DFT results

r2SCAN on r2SCAN+rVV10 geometries gives a surface Ti atom (bonded to 9 Ti, and to N of the adsorbate; level with the adsorbate-free surface's top heavy atom) beside the adsorbed product of the step N2H4 → NHNH2* + H* (N2H4 dissociates at a bond to H) on bare Ti(0001) slab (θ = 0.84 nm⁻²) (remark: the product may have lower forms) an initial-state Bader charge of Ti (no core hole) of 0.29 e and a Bader atomic charge q(Ti) in the core-hole final state, hole charge counted of -0.45 e.
r2SCAN on r2SCAN+rVV10 geometries gives a surface Ti atom (bonded to 5 O, and to Cl of the adsorbate; 1.6 Å below the adsorbate-free surface's top heavy atom) beside intact adsorbed SiH2Cl2 on hydroxylated anatase TiO2(001) surface (4.7 terminal OH/nm²) (θ = 0.78 nm⁻²) (remark: the real surface's full reconstruction is left out; partly dissociated, with a bond stretched by over 18%) an initial-state Bader charge of Ti (no core hole) of 2.29 e and a Bader atomic charge q(Ti) in the core-hole final state, hole charge counted of 2.08 e.